SrAg<sub>2</sub>Si<sub>2</sub> [I4/mmm], (001) plane strained biaxially by +3%, remaining dimensions unchanged | GGA-PBEsol (remark: without LO-TO splitting) | maximum zone-center phonon frequency (no LO-TO splitting) 363 cm^-1
ScAl<sub>3</sub>O<sub>6</sub> [R3], +2.4% [0001] uniaxial strain | MACE-MPA-0 (machine-learned potential) (remark: without LO-TO splitting) | maximum zone-center phonon frequency (no LO-TO splitting) 689 cm^-1
GeSb<sub>2</sub>S<sub>4</sub> [R3m], under 3 GPa pressure | r2SCAN+rVV10 (remark: without LO-TO splitting) | maximum zone-center phonon frequency (no LO-TO splitting) 309 cm^-1
LiAgPbN2 [P-4m2] | GGA-PBE (remark: without LO-TO splitting) | maximum zone-center phonon frequency (no LO-TO splitting) 447 cm^-1